Calculated properties

With r²SCAN, we obtain for a neutral missing N atom in Li6UHf2N6 in No. 162 a net moment change per monovacancy (ΔM_vac) of 0.87 Bohr magnetons. Calculations on Pd9Se in No. 129 with r²SCAN+rVV10 yield an E_f of -0.06 eV/atom. Calculations on In19As14Te7 in P31m with r²SCAN yield a net magnetic moment μ of 0.00 Bohr magnetons per atom. With HSE, we obtain for K2CuAlAs2 in No. 72 a calculated smallest direct gap of 1.51 eV and a calculated energy gap including spin-orbit interaction of 1.46 eV. With HSE, we obtain for Sr2Al2S5 in Cmcm an E_f of -1.72 eV/atom. Calculations on Ti2B3 in Cmcm with r²SCAN yield a bulk modulus B of 240 GPa. Calculations on AlTaO4 in No. 88 with r²SCAN yield a net magnetic moment μ of 0.00 Bohr magnetons per atom. With r²SCAN, we obtain for a (110) slab of FeCoSi2 in No. 225 an adsorption energy of intact H2 (r²SCAN) of -0.13 eV. Calculations on AgAl3 in Pm-3m with r²SCAN+rVV10 yield a net magnetic moment μ of 0.00 Bohr magnetons per atom. Calculations on a (110) slab of La3AlC in No. 221 with r²SCAN+rVV10 yield a workfunction of 2.17 eV. With r²SCAN, we obtain for NdOsGeSi2 in No. 107 a modulus of rigidity of 62 GPa and an E-modulus of 160 GPa. With r²SCAN, we obtain for the (10-1) surface of Mg8Cd8Sn16P31N in P1 an E_surf of 0.78 J/m². With r²SCAN, we obtain for Ni18TlAl12Te2 in No. 123 a weighted surface energy of the Wulff shape of 0.44 J/m², a percentage area of the main crystallographic form in the equilibrium habit of 81 %, a flatness of the Wulff construction of 8.2, an equilibrium crystal shape (ECS) elongation of 1 and a sphericity of the equilibrium crystal shape of 0.49. Calculations on BaSrGeO4 in No. 62 with r²SCAN yield a mass density of 5.11 g/cc and a cohesive energy of the solid of 5.44 eV/atom. With r²SCAN, we obtain for the (203) surface of NaAgScInO4 in P21/m an E_surf of 0.96 J/m². Calculations on FeAsO3 in No. 148 (element: Li) with the filling of voids (a learned potential's choice of filling) yield a number of Li atoms inserted per formula unit of 1. Calculations on Na5TaWS8 in No. 81 with HSE yield a calculated VBM–CBM gap of 2.52 eV. With r²SCAN, we obtain for FeSn3 in Cmce a bulk modulus B of 58 GPa. Calculations on Mg3Zn3PdO8 in No. 166 with r²SCAN yield a mass density of 5.48 g/cc, an energy above the convex hull of competing phases of 47 meV/atom and a cohesive energy of the solid of 4.34 eV/atom. Calculations on a (123) slab of Rb2MgSnO4 in No. 82 with r²SCAN (remark: may be polar) yield an E_surf of 1.00 J/m². Calculations on pyrochlore Lu2Sn2O7 with r²SCAN yield a bulk modulus B of 192 GPa. With r²SCAN, we obtain for the (001) surface of AgNb2Se4 in Cmcm an E_surf of 0.42 J/m². Calculations on Mg16Hf15ReB64 in No. 191 with r²SCAN yield a net magnetic moment μ of 0.00 Bohr magnetons per atom. Calculations on Ta2O5 in No. 221 with HSE yield an E_f of -2.73 eV/atom. Measurements on Ta2O5 (phase not stated) find a formation enthalpy of -489 kcal/mol (298 K). Calculations on LaYI2Cl4 in No. 155 with HSE yield a calculated smallest direct gap of 4.58 eV, a mass density of 2.81 g/cc and an energy above the convex hull of competing phases of 35 meV/atom. Calculations on Eu2RuH6 in Fm-3m with HSE yield a calculated smallest direct gap of 1.83 eV. Calculations on the (01-15) surface of Sr4Ru3O12 in R-3 with r²SCAN yield an E_surf of 0.85 J/m². With r²SCAN+rVV10, we obtain for Ge17Se2 in No. 115 an E_f of -0.02 eV/atom. Calculations on ordered Mg0.5Cd0.5S in No. 155 with HSE yield an E_f of -1.09 eV/atom. With r²SCAN+rVV10, we obtain for BiGaHf2Ti4O16 in No. 13 a mass density of 7.03 g/cc, an energy above the convex hull of competing phases of 32 meV/atom and a cohesive energy of the solid of 6.51 eV/atom. Calculations on MnTi2O6 in No. 14 with r²SCAN yield a mass density of 4.55 g/cc, an energy above the convex hull of competing phases of 23 meV/atom and a cohesive energy of the solid of 6.16 eV/atom. With r²SCAN+rVV10, we obtain for a (2-1-13) slab of NaPb12MoS14 in No. 148 an E_surf of 0.47 J/m².